formula, space group, case, functional, remark, result
Mn2Ga5 (100) surface, No. 127, film 13.0 angstroms in thickness, HISS, -, average DOS within approximately ±0.2 eV of the Fermi level 0.296 states/eV per atom; spin polarization near EF -20.12 %; maximum spin magnetic moment on a single atom 4.183 μB
Sr3PdSn3Bi2, -, "(10-10) film, about 14 Å thick (on the ordered crystal's own axes)", mBEEF, -, average DOS within approximately ±0.2 eV of the Fermi level 0.325 states/eV per atom
Mn3Ni2, P4/mmm, -, HSEsol, -, average DOS within approximately ±0.2 eV of the Fermi level 0.163 states/eV per atom; spin polarization near EF 54.86 %; maximum spin magnetic moment on a single atom 4.087 μB
Sc6RuGe2 (10-10) surface, No. 189, film 18.7 angstroms in thickness, N12, -, average DOS within approximately ±0.2 eV of the Fermi level 0.911 states/eV per atom
Li2CaGe (110) surface, No. 225, film 9.3 angstroms in thickness, LDA, -, average DOS within approximately ±0.2 eV of the Fermi level 0.068 states/eV per atom
MgLa2 (001) surface, No. 63, film 5.7 angstroms in thickness, SCAN+rVV10, "doubtful: the cells may differ in a second way, such as a distortion that only some of them made, so their differences needn't come from the stated change", average DOS within approximately ±0.2 eV of the Fermi level 1.257 states/eV per atom
YCoAl2, -, "film, in (001) orientation,, ~14 Å thick, outermost Al replaced by Ga", LDA, -, average DOS within approximately ±0.2 eV of the Fermi level 0.657 states/eV per atom
WIr2Al, -, "film, in (110) orientation,, ~10 Å thick, outermost Al replaced by Cu", PBEsol, -, average DOS within approximately ±0.2 eV of the Fermi level 0.608 states/eV per atom